Simulation summary

When SnC7 (space group P-43m) (on the lattice of GeC7) is calculated with PBE, the hole effective mass (harmonic mean over directions) is 0.380 m₀.